Crystal  Space group  Case  Functional  Remark  Result
indium oxychloride  R3m  -  r2SCAN+rVV10  -  ΔHf -1.57 eV/atom
AlSr₃O₄F  I4/mcm  -  DFT-HSE06  -  net magnetic moment μ 0.00 Bohr magnetons per atom
AgCd26Se26At  F-43m  neutral At vacancy  DFT-r2SCAN  -  total magnetic moment difference (cell with one vacancy minus perfect cell) 0.00 μB
Ti4Ir2O  Fd-3m  -  DFT-r2SCAN  -  G 92 GPa; modulus of elasticity 243 GPa
Zn₂PtCa₂As₃  P6₃/mmc  -  DFT-r2SCAN  -  volume 21.1 Å3/atom
RbGaSe3  P21/c  -  r2SCAN+rVV10  -  net magnetic moment μ 0.00 Bohr magnetons per atom
(101) Be₂Hg₁₆CuGdSe₂₀ surface  P4̄  -  r2SCAN+rVV10  -  surface formation energy 0.37 J m⁻²
CoNi8Cu6  I4/m  -  DFT-r2SCAN  -  volume 10.9 Å3/atom
Nd₆O₇Se₂  P3̄m1  -  DFT-r2SCAN  4f moments left out  net magnetic moment μ 0.00 Bohr magnetons per atom
MgZnTa4O12  Cmmm  -  DFT-HSE06  -  calculated bandgap energy 4.48 eV
ULa₂SrO₇  Cmcm  -  PBE0  -  ΔHf -3.48 eV/atom
sinoite (disilicon dinitride oxide)  -  -  DFT-HSE06  -  calculated bandgap energy 6.61 eV
Hf₂Si₂SbSe  P4/nmm  -  DFT-r2SCAN  -  G 88 GPa; modulus of elasticity 213 GPa
La₇CaSi₈Te₂₄  R3  -  r2SCAN+rVV10  -  theoretical density 5.04 g/cm3; energy relative to the most stable decomposition products 113 meV/atom; energy of cohesion 4.14 eV/atom; density of states at the Fermi level 0.49 per eV per atom
Ba2RhH6  I4/mmm  (103) surface  DFT-r2SCAN  -  electron work function 3.32 eV
Bi3AsSe3  P21/m  -  r2SCAN+rVV10  -  ΔHf -0.27 eV/atom